When monoclinic FeI₂ (space group C2/m, no. 12) (at 300 K) is calculated with r2SCAN+U+rVV10, the wavenumber below which vibrational modes carry 50% of the heat current is 40 cm⁻¹ and the wavenumber below which vibrational modes carry 90% of the heat current is 80 cm⁻¹.